DFT results

r²SCAN + a Boltzmann size-effect model run on CaAu₂ (space group Imma, no. 74), J ⟂ [11̄0] within the (111) surface plane, single crystal, Fuchs-Sondheimer-type diffuse surfaces with p = 0 (remark: not checked against measurements; its bulk resistivity comes from a calculation that missed its lab check) finished: ρ_film (5 nm, 295 K) = 26.0 μΩ·cm, ρ_film (10 nm, 295 K) = 19.4 μΩ·cm, ρ_film (20 nm, 295 K) = 15.8 μΩ·cm
r²SCAN + a Boltzmann size-effect model run on Lu2Ni2Al (space group Immm), (010) top surface, current in that plane and perpendicular to [100], single crystal with fully diffuse surfaces (remark: not checked against measurements; its bulk resistivity comes from a calculation that missed its lab check) finished: ρ_film (5 nm, 295 K) = 32.3 μΩ·cm, ρ_film (10 nm, 295 K) = 26.9 μΩ·cm, ρ_film (20 nm, 295 K) = 24.3 μΩ·cm
r²SCAN + a Boltzmann size-effect model run on Ta₃B₄ (space group Immm, no. 71), (101)-oriented single crystal, current direction [010], completely diffuse boundary scattering at the surfaces (remark: not checked against measurements; its bulk resistivity comes from a calculation that missed its lab check) finished: ρ_film (5 nm, 295 K) = 24.6 μΩ·cm, ρ_film (10 nm, 295 K) = 17.4 μΩ·cm, ρ_film (20 nm, 295 K) = 13.6 μΩ·cm
r²SCAN + a Boltzmann size-effect model run on HfAu₃ (space group Pmmn, no. 59), upper face (100), I parallel to the (100) plane and ⊥ [001], single grain, diffuse surfaces (p = 0), lattice parameters with a less than b (remark: not checked against measurements; its bulk resistivity comes from a calculation that missed its lab check) finished: ρ_film (5 nm, 295 K) = 24.1 μΩ·cm, ρ_film (10 nm, 295 K) = 19.4 μΩ·cm, ρ_film (20 nm, 295 K) = 16.8 μΩ·cm